Hf$_{2}$PbSnO$_{6}$ (space group Amm2) | vdW-DF | harmonic average of the effective mass of holes over crystal directions: 0.641 m_e
GaInTe$_{2}$ (space group I4/mcm) | LDA (remark: doubtful: it includes the strain energy of another functional's geometry) | ΔH$_{f}$: -0.17 eV per atom
VMoSSe3 (space group P3m1) | rVV10 | theoretical density: 5.615 g/cm³ | average distance from each atom to its closest neighbor: 2.505 Å | lattice parameter a: 3.330 Å | cell length c: 12.80 Å | avg. NN distance at the V site (6 neighbors): 2.516 Å
InAlS3 (space group Cm) | vdW-DF-cx | harmonic average of the effective mass of holes over crystal directions: 0.744 m_e